gaseous RuCpH, name: (cyclopentadienyl)hydridoruthenium by ωB97M-V//ωB97X-D3(BJ) (remark: a ground state's spin is unsure) => Ru 4d weight in the excess-electron MO of the relaxed anion 65 %, C 2p weight in the excess-electron MO of the relaxed anion 29 %, proportion of the additional electron's orbital in the relaxed negative ion not described by the free atoms' occupied shells 6 %, RMS radius of the excess-electron orbital in the relaxed anion 1.8 Å